## Zn$_2$MgO$_3$ (Cc), neutral missing zinc atom (v$_{Zn}$), site 4a at 0.0 0.25 0.5, Zn-rich
r2SCAN results
formation energy without structural relaxation: 7.00 eV
change in total magnetization: 2 μB

## YP$_{0.5}$V$_{0.5}$O$_4$ (I4$_1$/amd), randomly mixed alloy
HSE06 results
calculated energy gap: 4.75 eV